DFT results

Q: What does PET-OMat, quasi-harmonic to first order, on a structure that the potential relaxed and DFT didn't give for ScPtAl [Pnma, No. 62]?
A: The α_L (directional avg., 300 K, ML potential) is 8.7 ppm/°C, the Grüneisen γ (300 K, ML potential) is 1.43, the MLIP-predicted isochoric thermal pressure coefficient at room temperature is 3.08 MPa/K, the α_a(300 K) from a machine-learned interatomic potential is 19.4 ppm/°C, the linear thermal expansivity parallel to b at room temperature (machine-learned force field) is 0.1 ppm/°C and the α_c (300 K, MLIP) is 6.7 ppm/°C.

Task: estimate the DFT-PBE result for Ba2SbH [I-42d, No. 122].
Answer: mean atomic volume 34 Å³/atom

Task: estimate the DFT-r2SCAN result for NaCuFeF6 [C2, No. 5].
Answer: magnetic moment per atom 0.4 μ_B/atom

Task: estimate the DFT-r2SCAN result for ScNbO4 [P4/nbm, No. 125].
Answer: heat of formation -3.3 eV atom⁻¹